Calculated properties

HF-induced splitting of GeH2(SiH3)-SiH3 (SiGe model cluster) at its Ge–Si bond under aqueous conditions, 3 additional explicit water molecules, 1 M etchant, direct pathway without adduct formation / r2SCAN-D4/SMD//B3LYP-D4 (remark: this method missed its lab check; the change with temperature is unreliable; ωB97M-V's barriers for Ge and SiGe are far above those from measured etch rates) / common logarithm of the transition-state theory (TST) rate per bond per second in 1 molar etchant at 80 °C -13.3
Ni(EtCp)2 adsorbed on Ni-terminated δ-Ni2Si(100) (axes b < a < c) / rev-vdW-DF2 (remark: this method missed its lab check) / ΔE_ads (negative for stable adsorption) -2.10 eV / formation energy (reference species: Ni(s), CH4(g), H2(g)) 13.02 eV
H elimination from cyclo[CH2CH2CH2CH2CH2]* to give cyclo[CH2CH2CH2CH2CH]* + H* on the Si-terminated (011) face of IrSi (b < a < c) / harmonic transition-state theory on r2SCAN+rVV10//rev-vdW-DF2 (remark: the same calculation in rev-vdW-DF2 missed its lab check on barriers) / log10(kf/s⁻¹) at 200 °C 4.5 / log10(kf/s⁻¹) at 300 °C 5.8 / log10(kf/s⁻¹) at 400 °C 6.7 / log10(k_rev/s⁻¹) at 300 °C, per site at unit coverages -0.1 / log10 of the reactive uptake coefficient per gas-surface collision at T = 300 °C -5.5
wurtzite AlN (0001) slab model (space group P63mc, 4 cation layers, no substrate), 2×2 surface unit cell (33 Å²) with 3 each of OH⁻ and H⁺ adsorbed on the positive and negative sides, respectively / LDA on r2SCAN+rVV10 geometries (remark: not checked against measurements; sensitive to the arrangement of H) / E_vac(P+ face) − E_vac(P− face) 1.15 eV
sinoite (disilicon dinitride oxide), vacancy–C defect pair (VO–CN), charge +1, atom: N with 3 Si at 1.65 to 1.77 Å, 2.7 Å from the defect / r²SCAN / ground-state partial charge on nitrogen from Bader analysis -2.28 e / Bader charge difference Δq of N (defective minus pristine crystal) 0.03 e
α-cristobalite SiO2(101) with 4.9 single silanols per nm², C atom (in C9H23HfN3; bonded to 2 H, N and C; one of 2 alike) of the adsorbed product of the step O-Hf(NEtMe)3* + H → O-Hf(NEtMe)2(NMeCHMe)* + H2 (earlier: Hf(NEtMe)4 binds at O-H and loses NEtMe as HNEtMe), coverage 0.61 per nm² / r2SCAN on r2SCAN+rVV10 geometries (remark: the product may have lower forms) / initial-state Bader charge of C (no core hole) 0.46 e / Bader charge on C in the core-hole state, including the charge of the hole -0.72 e / adsorbate Bader electron gain in the core-hole state (overstates charge transfer) 0.07 / peak-to-peak variation of the initial-state carbon 1s shift among like atoms 0.20 eV
MoOCl4(ads) → MoOCl3(ads) + Cl(ads) on Mo(110) at a NH precoverage of 10.7 nm⁻², supercell area of 1.12 nm² / optB88-vdW//rev-vdW-DF2 (remark: the same calculation in rev-vdW-DF2 missed its lab check on clean surfaces' barriers; the layer rearranges into a higher form than its reference, and a lower one may exist) / forward activation barrier from the adsorbed reactant 0.27 eV / ETS relative to the gas-phase reactant -3.18 eV
titanium nitride (Fm-3m), free-standing wire, 0.75 nm across and running along [110],, 14-atom Ti7N7 repeat unit / RPBE on rescaled r2SCAN geometries / highest atom-resolved magnetic moment 0.57 μB / lowest site magnetic moment (largest moment taken as positive) -0.03 μB / signed sum of atomic magnetic moments in the 14-atom cell 1.49 μB
bare Ru(0001) surface, C atom (bonded to 3 H and O; one of 4 alike) of intact adsorbed Hf(OMe)4, adsorbate coverage of 0.99 per nm² / PBEsol ΔSCF on r2SCAN+rVV10 geometries (remark: not checked against measurements; the hole is probably overscreened in this small cell; a charge-transfer final state, so the main line may lie higher) / core-level C 1s binding-energy shift (relative to C bonded to 3 H and O in gaseous Hf(OMe)4, after adding the adsorbate-free surface's work function) -0.21 eV
wurtzite zinc oxide, Mg substituting for Zn (MgZn), neutral, defect concentration 1 × 10²⁰ cm⁻³ / r2SCAN + T-matrix and Boltzmann transport (remark: this method missed its lab check; the longest shear waves are probably too slow) / mean phonon relaxation rate due to defect scattering at 0.5 THz 0.0070 ns⁻¹ / mean phonon relaxation rate due to defect scattering at 1 THz 0.094 ns⁻¹
HZO (Cmmm), Al substituting for Zr (AlZr), atoms exchanged with reservoirs of the pure elements / r2SCAN with HSE06 band edges (remark: not checked against measurements) / defect formation energy with EF halfway between the VBM and CBM 2.92 eV / most stable charge state with the Fermi level at midgap -1 e
gaseous Mo(C4H6)(CO)4⁺, doublet, cation of: (butadiene)tetracarbonylmolybdenum / ωB97X-D3(BJ) / Hirshfeld charge on Mo 0.39 e / Hirshfeld charge on the butadiene ligand 0.23 e / lowest carbonyl ligand Hirshfeld charge q(CO) 0.08 e / most positive carbonyl ligand charge (Hirshfeld) 0.12 e / Mo Hirshfeld spin population 0.72 / Hirshfeld spin population on the butadiene ligand 0.02
ruthenium monosilicide (Pm-3m), free-standing wire, 0.43 nm across and running along [111],, 6-atom Ru3Si3 repeat unit, axial transport at 300 K / r²SCAN (remark: not checked against measurements; magnetic here, unlike the bulk, perhaps spuriously) / Sharvin conductance 2.08 G₀ / conductance per unit cross-section in the ballistic limit 1.09 ×10¹⁵ S/m² / ballistic conductance per unit area relative to bulk 2.51 / relative conductivity σ/σ_bulk (constant-τ approximation, same τ for both) 1.43 / percentage of ballistic conductance carried by majority-spin electrons 48 %
a-In-Ga-O (cation ratio In:Ga = 2:1), In atom (bonded to 6 O; 2.92 Å from the defect) at interstitial H (charge -1; as H on metal; nearest metals Ga at 1.5 Å, Ga at 2.6 Å, Ga at 2.9 Å, In at 2.9 Å and In at 3.3 Å) / LAK on r2SCAN geometries (remark: such values missed their lab check, which had only other elements; a learned potential made the glass; usually not the lowest form at this charge; includes a lasting rearrangement of the glass) / ¹¹⁵In nuclear quadrupole coupling constant (C_Q) -302 MHz
free-standing (101) slab of monoclinic (P21/c) ZrO2 with 12 cation layers, clean surface / one-shot HSE06 on r2SCAN+rVV10 orbitals and geometries (remark: not checked against measurements; the k-mesh can miss a band edge) / electron affinity from the bulk CBM, averaged over both surfaces 1.58 eV
HfCl4 adsorbed at the bare (-111) face of monoclinic HfO2, undissociated, 0.76 molecules/nm² / HSE06-D3//r2SCAN+rVV10 (remark: not checked against measurements; partly dissociated, with a bond stretched by over 18%) / binding energy to the surface (negative if bound) -3.72 eV